{"compound": "BaMgTeSe", "space_group": "Pm", "method": "r²SCAN+D4", "average volume per atom [Å3/atom]": 31}
{"compound": "tetragonal aluminum monophosphide", "space_group": "P42/mnm, no. 136", "method": "LDA", "average volume per atom [Å3/atom]": 21}